Calculated properties

Formula; Space group; System; Functional; Remark; Result
orthorhombic Ag5BiSe4; Immm, no. 71; holes; r2SCAN+SOC; The undoped crystal's own electrons and holes change the coefficient by 10 μV/K or more up to 10¹⁹ per cm³ at 300 K, up to 10²⁰ at 600 K and up to 10²⁰ at 900 K, and the second set's often at heavier doping and lower temperature too. Those values, of which some even have their sign reversed, hang on the gap, and on giving electrons and holes the same relaxation time. r2SCAN usually makes a gap too narrow. HSE06 gives these bands a gap of 0.43 eV; "largest ratio of power factor to scattering time at room temperature 16 ×10¹⁰ W/(m K² s); largest ratio of power factor to scattering time at 600 K 34 ×10¹⁰ W/(m K² s); largest ratio of power factor to scattering time at 900 K 38 ×10¹⁰ W/(m K² s)"
monoclinic SnSeS; C2/m, no. 12; -; r2SCAN+rVV10; -; "frequency of the highest phonon mode 325 1/cm; maximum longitudinal phonon frequency at the Gamma point 324 1/cm; mean vibrational frequency 173 1/cm; TD derived from the average phonon frequency 332 K; largest phonon DOS gap 0 1/cm; phonon zero-point energy EZP 32.2 meV/atom"
Y3NiPt2Zn3; P-62m; -; PBEsol+SOC; -; "plasma frequency 3.5 eV; square root of the mean-square Fermi velocity 0.34 ×10⁶ m/s; N(EF) for both spins 0.79 per eV per atom; λep 0.55; electron–phonon transport coupling constant λtr 0.56; energy below which phonons contribute 50% of the transport coupling constant λtr 13 meV"
chalcopyrite magnesium silicon arsenide; I-42d, no. 122; conduction electrons; HSE06+SOC; -; "highest power factor normalised by the relaxation time at room temperature with a Seebeck coefficient of magnitude no less than 100 microvolts per K 2.4 ×10¹⁰ W/(m K² s); highest power factor normalised by the relaxation time at 600 K with a Seebeck coefficient of magnitude no less than 100 microvolts per K 19 ×10¹⁰ W/(m K² s); highest power factor normalised by the relaxation time at 900 K with a Seebeck coefficient of magnitude no less than 100 microvolts per K 50 ×10¹⁰ W/(m K² s)"